Calculated properties

When Ga2Pd2Ra in C2/c is calculated with r²SCAN, the magnetization M is 0.00 μB/atom.
When ITe3 in P4/nmm is calculated with rev-vdW-DF2, the magnetization M is 0.00 μB/atom.
We ran r²SCAN on CuPt6S14 in P-1 (remark: the magnetic order is undecided) and found that its magnetization M is 0.05 μB/atom.
We ran r²SCAN on Pd3Sb2Se2 in P-3m1 and found that its magnetization M is 0.00 μB/atom.
When Ca3GeO5 in P63mc is calculated with r²SCAN, the magnetization M is 0.00 μB/atom.
When Li2Rh7Sr3 in R-3m is calculated with r²SCAN (remark: the magnetic order is undecided), the magnetization M is 0.13 μB/atom.
When RbAl(SO4)2 in P-3m1 is calculated with r²SCAN, the magnetization M is 0.00 μB/atom.
We ran r²SCAN on MoP2Ru2Zr in P21/m (remark: the magnetic order is undecided) and found that its magnetization M is 0.06 μB/atom.
We ran r2SCAN+rVV10 on SbSrTh in P4/nmm and found that its magnetization M is 0.00 μB/atom.
We ran r2SCAN+rVV10 on Li3O5Tc in P1 and found that its magnetization M is 0.00 μB/atom.
When Si3As2 in C2/m is calculated with r²SCAN, the magnetization M is 0.00 μB/atom.
We ran r2SCAN+rVV10 on B1 indium(III) nitride and found that its magnetization M is 0.00 μB/atom.
When CdCu3GaS4 in Fmm2 is calculated with r²SCAN, the magnetization M is 0.00 μB/atom.
We ran r²SCAN on Sr3PO4N in C2/m and found that its magnetization M is 0.00 μB/atom.
We ran r²SCAN on BiHgMg in Pnma and found that its magnetization M is 0.00 μB/atom.
When Al2CaSi2 in P-3m1 is calculated with r2SCAN+rVV10, the magnetization M is 0.00 μB/atom.
We ran PBE on HfTa in Pm-3m and found that its magnetization M is 0.00 μB/atom.
When CoGa8Hf2 in P4/mmm is calculated with r²SCAN, the magnetization M is 0.00 μB/atom.
When NiS4Ti2 in C2/m is calculated with r2SCAN+rVV10, the magnetization M is 0.03 μB/atom.
We ran PBEsol on AuCuPb2Sm2 in P3m1 (remark: 4f moments left out) and found that its magnetization M is 0.00 μB/atom.
When AlGe2Ti5 in Cmcm is calculated with r²SCAN, the magnetization M is 0.00 μB/atom.
When CoGa5Ni4 in R-3m is calculated with r²SCAN, the magnetization M is 0.12 μB/atom.
We ran r2SCAN+rVV10 on 2H delafossite silver indium oxide and found that its magnetization M is 0.00 μB/atom.
When BCa3N3 in P63/m is calculated with r²SCAN, the magnetization M is 0.00 μB/atom.
We ran r²SCAN on AuPd2Sc3Sm3 in P-62m (remark: 4f moments left out) and found that its magnetization M is 0.16 μB/atom.
When CoGeZr in Pnma is calculated with r²SCAN, the magnetization M is 0.00 μB/atom.
When PbBrCl in Pnma is calculated with r2SCAN+rVV10, the magnetization M is 0.00 μB/atom.
When AsClF4 in Imm2 is calculated with r2SCAN+rVV10, the magnetization M is 0.00 μB/atom.
We ran r²SCAN on β-magnesium sulphate and found that its magnetization M is 0.00 μB/atom.
We ran r2SCAN+rVV10 on Cd3Br2 in P-3m1 and found that its magnetization M is 0.00 μB/atom.
When Ga3LiPt4 in P4/mmm is calculated with PBE, the magnetization M is 0.00 μB/atom.
We ran HSE06+D3 on chalcopyrite cadmium germanium diarsenide and found that its magnetization M is 0.00 μB/atom.